Calculated properties

formula; symmetry; case; functional; remark; result; measured
LaSiO; Cmcm, #63; -; r2SCAN meta-GGA; -; net magnetic moment μ 0.00 μB per atom; -
Zn2PI; Pna21; bands: hse06, direction: fastest, kelvin: 300, field: 100, length: 50; ensemble Monte Carlo (on r2SCAN's valleys corrected by HSE06); -; "electron peak velocity v_peak 0.60 10⁷ cm/s; field required for 90% of maximum electron velocity 27 kV/cm; electron velocity roll-off from the peak field E_p to 2E_p 13 %; electron drift velocity under an applied field of 100 kV/cm 0.59 10⁷ cm/s; electron ⟨E⟩ at 100 kV/cm 0.256 eV; mean electron velocity over the first 50 nm of travel (E = 100 kV/cm) 0.89 10⁷ cm/s"; -
HgIn4Te3; P2/c; -; r2SCAN meta-GGA; -; "Fermi-surface variation of the superconducting energy gap Δ calculated with r2SCAN 27 %; coherence length ξ of the defect-free superconductor calculated with the r2SCAN functional 184 nm; r2SCAN London penetration depth λ_L in the clean limit 98 nm; λ⟨ω²⟩ 48 meV²; r2SCAN logarithmically averaged phonon energy ħω_log 6.5 meV"; -
Sc4BS3; I4/mmm, #139; (100) slab; r2SCAN meta-GGA; -; vacuum work function 3.24 eV; -
SrBiFeTiO6; Pc, #7; -; r2SCAN+U; -; atomic volume 12.3 A^3/atom; -
Rb3Mo2N5 (rubidium molybdenum nitride); R-3c, #167; (01-12) slab; r2SCAN meta-GGA; may be polar; surface formation energy 0.70 J/m2; -
calcium metaborate-I; -; -; r2SCAN meta-GGA; -; "mass density 2.71 g/cm^3; formation energy with respect to competing phases 22 meV/atom; cohesive energy (E_coh) 6.60 eV/atom"; density = 2.7 g/cm³ (orthorhombic)
Zr4N3Cl2; P-3m1, #164; -; Meep, on r2SCAN+D4; -; "wire-grid polarizer extinction ratio at 193 nm 37.3 dB; WGP transmittance at 193 nm 29 %"; -
orthorhombic ZnGeN2; Pna21; -; r2SCAN meta-GGA; -; "mass density 6.05 g/cm^3; formation energy with respect to competing phases -231 meV/atom; cohesive energy (E_coh) 4.04 eV/atom"; -
ordered Cd0.5Zn0.5As2; F222, #22; -; r2SCAN+rVV10; -; "modulus of elasticity in shear 27 GPa; Young modulus 69 GPa"; -
MgV2O6; C2/c; -; r2SCAN+U; -; K_0 8 GPa; -
Li3BO; R-3m; spin-orbit: if heavy; linear response in r2SCAN; -; electron-phonon coupling strength 0.58; -
SrCu2Se6; Pnnm; -; r2SCAN+rVV10; -; computed band gap E_g 0.00 eV; -
BaThInP3 (barium thorium indium phosphide); Cmcm, #63; -; r2SCAN meta-GGA; -; E_form -1.16 eV/atom; -
ordered Mg0.5Hg0.25Cd0.25; Fm-3m, #225; -; r2SCAN meta-GGA; -; E_form -0.16 eV/atom; -
ordered In0.25Al0.75Sb; P-43m, #215; temperature: 300; r2SCAN+rVV10; -; "maximum directional lattice thermal conductivity at 300 K from the Boltzmann transport equation with r2SCAN 20.92 W/mK; isotope-pure κ_ph at T = 300 K, averaged over directions (BTE, r2SCAN) 21.18 W/mK; Γ_4ph/Γ_total of heat-carrying phonons at 300 K (r2SCAN, BTE) 15.9 %; MFP below which phonons contribute 50% of κ_lat at 300 K (r²SCAN, BTE) 293.0 nm; aa component of the lattice thermal conductivity tensor at 300 K (BTE with r2SCAN force constants) 20.92 W/mK; component of the lattice thermal conductivity tensor along b at 300 K (DFT-r2SCAN, BTE) 20.92 W/mK"; -
RuP4; C2/c; (130) surface; r2SCAN meta-GGA; -; surface formation energy 1.21 J/m2; -
L21 Ru2TiGe; -; (110) slab; r2SCAN meta-GGA; -; vacuum work function 4.36 eV; -
LiMg4Cd2Ga intermetallic; I4/mcm, #140; (001) slab; r2SCAN meta-GGA; -; vacuum work function 3.74 eV; -
KYMg4Se4S2; P-3m1, #164; temperature: 300; r2SCAN meta-GGA; -; "maximum directional lattice thermal conductivity at 300 K from the Boltzmann transport equation with r2SCAN 10.00 W/mK; isotope-pure κ_ph at T = 300 K, averaged over directions (BTE, r2SCAN) 7.80 W/mK; Γ_4ph/Γ_total of heat-carrying phonons at 300 K (r2SCAN, BTE) 13.0 %; MFP below which phonons contribute 50% of κ_lat at 300 K (r²SCAN, BTE) 31.3 nm; aa component of the lattice thermal conductivity tensor at 300 K (BTE with r2SCAN force constants) 10.00 W/mK; component of the lattice thermal conductivity tensor along b at 300 K (DFT-r2SCAN, BTE) 10.00 W/mK"; -
ScTi2N3 (scandium titanium nitride); Immm, #71; -; r2SCAN meta-GGA; -; E_form -2.01 eV/atom; -
MnRh2O4 (manganese rhodium oxide); Pnma, #62; (201) slab; r2SCAN+U; may be polar; surface formation energy 1.62 J/m2; -
LiTi6N8 (lithium titanium nitride); Fm-3m, #225; -; r2SCAN meta-GGA; -; atomic volume 9.6 A^3/atom; -
AgZn2BO4; I-42m, #121; -; strained cells' levels (r2SCAN, without spin-orbit coupling); -; hole deformation potential Ξ_h 2.5 eV; -